AgSbP2S6 (#2) | r2SCAN+rVV10 | rms displacement along one axis at 298 K (Ag): 0.232 Å | rms displacement along one axis at 298 K (Sb): 0.129 Å | rms displacement along one axis at 298 K (P): 0.106 Å | rms displacement along one axis at 298 K (S): 0.125 Å
PdBr2 (#15) | r2SCAN+rVV10 | rms displacement along one axis at 298 K (Pd): 0.146 Å | rms displacement along one axis at 298 K (Br): 0.163 Å
YCu3(OH)6Cl3 (#164) | DFT (r2SCAN) | rms displacement along one axis at 298 K (Y): 0.097 Å | rms displacement along one axis at 298 K (Cu): 0.102 Å | rms displacement along one axis at 298 K (O): 0.095 Å | rms displacement along one axis at 298 K (H): 0.163 Å | rms displacement along one axis at 298 K (Cl): 0.140 Å
ThCr2Si2-type LaCo2Si2 (I4/mmm) | DFT (r2SCAN) | rms displacement along one axis at 298 K (La): 0.072 Å | rms displacement along one axis at 298 K (Co): 0.071 Å | rms displacement along one axis at 298 K (Si): 0.077 Å
antiperovskite Mn4N (Pm-3m) | DFT (r2SCAN) | rms displacement along one axis at 298 K (Mn): 0.076 Å | rms displacement along one axis at 298 K (N): 0.065 Å
Ba2LaRuO6 (R-3) | DFT (r2SCAN) | rms displacement along one axis at 298 K (Ba): 0.099 Å | rms displacement along one axis at 298 K (La): 0.070 Å | rms displacement along one axis at 298 K (Ru): 0.058 Å | rms displacement along one axis at 298 K (O): 0.114 Å
ruarsite (RuAsS) (#14) | DFT (r2SCAN) | rms displacement along one axis at 298 K (Ru): 0.049 Å | rms displacement along one axis at 298 K (As): 0.058 Å | rms displacement along one axis at 298 K (S): 0.058 Å
α-BaZn2As2 | DFT (r2SCAN) | rms displacement along one axis at 298 K (Ba): 0.105 Å | rms displacement along one axis at 298 K (Zn): 0.104 Å | rms displacement along one axis at 298 K (As): 0.090 Å
ZrAuIn (#216) | DFT (r2SCAN) | rms displacement along one axis at 298 K (Zr): 0.069 Å | rms displacement along one axis at 298 K (Au): 0.072 Å | rms displacement along one axis at 298 K (In): 0.076 Å
half-Heusler ErAuPb | DFT (r2SCAN) | rms displacement along one axis at 298 K (Er): 0.084 Å | rms displacement along one axis at 298 K (Au): 0.089 Å | rms displacement along one axis at 298 K (Pb): 0.084 Å
Al2SbTe4 (#126) | r2SCAN+rVV10 | rms displacement along one axis at 298 K (Al): 0.119 Å | rms displacement along one axis at 298 K (Sb): 0.127 Å | rms displacement along one axis at 298 K (Te): 0.119 Å
CaCr2O4 (#62) | r2SCAN+U | rms displacement along one axis at 298 K (Ca): 0.065 Å | rms displacement along one axis at 298 K (Cr): 0.052 Å | rms displacement along one axis at 298 K (O): 0.064 Å
Ca3Hf2ZrN6 (C2/m) | DFT (r2SCAN) | rms displacement along one axis at 298 K (Ca): 0.064 Å | rms displacement along one axis at 298 K (Hf): 0.057 Å | rms displacement along one axis at 298 K (Zr): 0.058 Å | rms displacement along one axis at 298 K (N): 0.065 Å
Ni2Co3O8 (P-1) | r2SCAN+U | rms displacement along one axis at 298 K (Ni): 0.062 Å | rms displacement along one axis at 298 K (Co): 0.053 Å | rms displacement along one axis at 298 K (O): 0.066 Å
chalcopyrite-type AgFeS2 | DFT (r2SCAN) | rms displacement along one axis at 298 K (Ag): 0.172 Å | rms displacement along one axis at 298 K (Fe): 0.113 Å | rms displacement along one axis at 298 K (S): 0.125 Å
MgCrF6 (#148) | r2SCAN+U | rms displacement along one axis at 298 K (Mg): 0.088 Å | rms displacement along one axis at 298 K (Cr): 0.076 Å | rms displacement along one axis at 298 K (F): 0.110 Å
Cs2Cd(SeO3)2 (#166) | DFT (r2SCAN) | rms displacement along one axis at 298 K (Cs): 0.132 Å | rms displacement along one axis at 298 K (Cd): 0.104 Å | rms displacement along one axis at 298 K (Se): 0.104 Å | rms displacement along one axis at 298 K (O): 0.129 Å
Fe7Co (#123) | DFT (r2SCAN) | rms displacement along one axis at 298 K (Fe): 0.065 Å | rms displacement along one axis at 298 K (Co): 0.063 Å
SrAgAs (#189) | DFT (r2SCAN) | rms displacement along one axis at 298 K (Sr): 0.093 Å | rms displacement along one axis at 298 K (Ag): 0.133 Å | rms displacement along one axis at 298 K (As): 0.093 Å
Ca5Ga6O14 (Cmc21) | DFT (r2SCAN) | rms displacement along one axis at 298 K (Ca): 0.094 Å | rms displacement along one axis at 298 K (Ga): 0.075 Å | rms displacement along one axis at 298 K (O): 0.096 Å
Gd11Y5O24 (C2) | DFT (r2SCAN) | rms displacement along one axis at 298 K (Gd): 0.063 Å | rms displacement along one axis at 298 K (Y): 0.066 Å | rms displacement along one axis at 298 K (O): 0.077 Å
HfZr2C3 (P-3m1) | DFT (r2SCAN) | rms displacement along one axis at 298 K (Hf): 0.047 Å | rms displacement along one axis at 298 K (Zr): 0.048 Å | rms displacement along one axis at 298 K (C): 0.059 Å
α-Sr2VO4 | r2SCAN+U | rms displacement along one axis at 298 K (Sr): 0.078 Å | rms displacement along one axis at 298 K (V): 0.061 Å | rms displacement along one axis at 298 K (O): 0.087 Å
Ca5VN5 (Pbcm) | DFT (r2SCAN) | rms displacement along one axis at 298 K (Ca): 0.081 Å | rms displacement along one axis at 298 K (V): 0.061 Å | rms displacement along one axis at 298 K (N): 0.088 Å